First-principles data

Q: What does r²SCAN+SOC give for a (100) slab of SrCa2Ga2 (space group I4/mmm, No. 139) (12.1 Å thick) (remark: doubtful: it includes the strain energy of another functional's geometry)?
A: The surface energy is 0.57 J/m².

Q: What does hybrid DFT (HSE06) give for a neutral vacant Te site (site 4 of 9) in InSb5Te9 (space group P3m1, No. 156) (45-atom host supercell)?
A: The calculated widest gap near the Fermi level is 0.217 eV and the calculated gap between filled and empty levels is 0.217 eV.

Q: What does r²SCAN-L give for a Bi-for-Si substitution in pyrite-type SiN2 (substituted fraction x = 1/16)?
A: The calculated widest gap near the Fermi level is 2.012 eV and the calculated gap between filled and empty levels is 0.196 eV.

Q: What does DFT-PBEsol give for a (100) slab of ZrCuSiP (space group P4/nmm, No. 129) (5.3 Å thick)?
A: The surface energy is 2.10 J/m².

Task: estimate the hybrid DFT (HSE06) result for a Pt-for-Pd substitution in MoSi2-type Ti2Pd (space group I4/mmm, No. 139) (substituted fraction x = 1/9).
Answer: substitution energy -0.91 eV

Task: estimate the DFT (r2SCAN) result for a (100) slab of orthorhombic YVO3 (5.6 Å thick).
Answer: electron affinity 2.92 eV

Task: estimate the DFT-PBEsol result for a Sn-for-As substitution in AgAl3As2Se2 (space group P-4m2, No. 115) (substituted fraction x = 1/8) (remark: doubtful).
Answer: net spin moment of the cell 0.329 μB and largest spin moment on one atom 0.060 μB

Task: estimate the AM05 result for an As-for-Ge substitution (site 2 of 3) in YMn6Ge6 (space group P6/mmm, No. 191) (16.7% As doping).
Answer: density of states within about 0.4 eV of the Fermi level 0.610 states/eV per atom, spin polarisation near the Fermi level 2.06 %, net spin moment of the cell 11.06 μB and largest spin moment on one atom 1.890 μB

Q: What does DFT (r2SCAN) give for a N-for-O substitution (2-fold site) in hexagonal KLiSO4 (substituted fraction x = 1/24)?
A: The lattice constant a is 5.113 Å, the lattice constant c is 8.764 Å, the mean distance from the doped site to its nearest neighbour is 1.541 Å and the change in volume per atom is 0.738 %.

Task: estimate the DFT (r2SCAN) result for a Zn-for-Ni substitution (site 1 of 4) in Ti4Ni4Ge3Si (space group Pm, No. 6) (substituted fraction x = 1/8).
Answer: density of states within about 0.4 eV of the Fermi level 0.549 states/eV per atom

Task: estimate the SevenNet-0 (machine-learned potential) result for Hf2TiSi2 (space group P4/mbm).
Answer: bulk modulus 145 GPa

Q: What does DFT (r2SCAN) give for a (110) slab of VPdAu (space group I4mm, No. 107) (3.9 Å thick) (remark: doubtful)?
A: The surface energy is 1.55 J/m².

Q: What does DFT (r2SCAN) give for Ti2Co3NiGe4 (space group C222, No. 21)?
A: The volume is 13.7 Å³ per atom.

Q: What does DFT (LDA) give for a (10-10) slab of Ti2GaC MAX phase (space group P63/mmc, No. 194) (10.5 Å thick)?
A: The density of states within about 0.2 eV of the Fermi level is 0.663 states/eV per atom.

Task: estimate the hybrid DFT (HSE06) result for BiInO3 (space group R3c, No. 161).
Answer: lattice constant a 5.862 Å, lattice constant c 14.76 Å, density 8.432 g/cm³, mean distance to the nearest neighbour 2.134 Å and shortest distance between two atoms 2.115 Å

Task: estimate the vdW-DF3-opt1 result for a freestanding sheet of HfPt2S6 (space group R-3, No. 148) (number of layers: 1).
Answer: electron effective mass 0.90 electron masses

Task: estimate the mBEEF result for a neutral vacant P site in Na2AgPO4 (space group I-42m, No. 121) (32-atom host supercell).
Answer: calculated widest gap near the Fermi level 1.109 eV and calculated gap between filled and empty levels 0.439 eV

Q: What does DFT (r2SCAN) give for an Al-for-Sn substitution (site 1 of 2) in Ba2AuSn3 (space group Fmmm, No. 69) (substituted fraction x = 1/12)?
A: The density of states within about 0.4 eV of the Fermi level is 0.371 states/eV per atom.

Task: estimate the DFT (r2SCAN) result for MnNi3Se4 (space group P-43m, No. 215) (remark: doubtful: the average over energy may be far from the value at the Fermi level itself, and can even change the other way).
Answer: density of states within about 0.4 eV of the Fermi level 0.621 states/eV per atom

Q: What does SCAN+rVV10 give for a neutral N vacancy in TiMoN (space group P4/nmm) (24-atom cell)?
A: The density of states within about 0.4 eV of the Fermi level is 0.490 states/eV per atom.

Q: What does HLE16 give for the (110) surface of MgZn2Te3 (space group C2221) (5.9 Å film)?
A: The ionization energy is 7.06 eV.

Q: What does HISS+SOC give for a (100) slab of Be4CdTe5 (space group I-4m2, No. 119) (6.1 Å thick) (remark: doubtful: it includes the strain energy of another functional's geometry)?
A: The surface energy is 0.41 J/m².

Q: What does MS-PBEl give for NiAgRuCu2Al5 (space group Cm) (remark: doubtful: it includes the strain energy of another functional's geometry)?
A: The energy of mixing from NiAg2Cu2Al5 and NiRu2Cu2Al5 in the Cm structure is -4.780 meV/atom.

Task: estimate the DFT (LDA) result for the (11-20) surface of NaZrS2 (space group R-3m) (5.4 Å film).
Answer: density of states within about 0.2 eV of the Fermi level 0.307 states/eV per atom

Q: What does DFT (LDA) give for Sn4Cd2Te5S (space group Cmmm, No. 65)?
A: The formation energy is -0.30 eV per atom.

Task: estimate the rVV10 result for an I-for-Te substitution (site 3 of 4) in Mo3VS4Te4 (space group Pm, No. 6) (substituted fraction x = 1/8).
Answer: substitution energy 0.41 eV

Task: estimate the hybrid DFT (HSE06) result for the (110) surface of Zr2NbPd (space group P4/mmm) (9.5 Å film).
Answer: calculated band gap 0.00 eV

Q: What does HSE06+D3 give for a sheet of Sn4GeS5Se5 (space group Cm) (2 layers)?
A: The calculated band gap is 1.28 eV.

Q: What does DFT (r2SCAN) give for a (100) slab of KP (space group P212121, No. 19) (9.0 Å thick)?
A: The electron affinity is 2.33 eV.

Task: estimate the rVV10 result for a neutral I-on-Te antisite defect (3-fold site) in beta-TeI (24-atom host supercell).
Answer: calculated widest gap near the Fermi level 0.375 eV and calculated gap between filled and empty levels 0.000 eV
In the lab, undoped TeI (β, C2/m) shows a band gap of 0.78 eV (single crystal, thermal gap from conductivity, electrical conductivity vs temperature).

Q: What does hybrid DFT (HSE06) give for a (10-10) slab of Zn3SeTe2 (space group P63mc, No. 186) (10.9 Å thick)?
A: The ionization energy is 5.71 eV.

Task: estimate the hybrid DFT (HSE06) result for CaPdAg (space group Imma).
Answer: density of states within about 0.4 eV of the Fermi level 0.284 states/eV per atom, shear modulus (Hill average) 29.80 GPa, Young's modulus (Hill average) 78.69 GPa, Poisson's ratio (Hill average) 0.320, longitudinal speed of sound in a polycrystal 4.064 km/s and transverse speed of sound in a polycrystal 2.089 km/s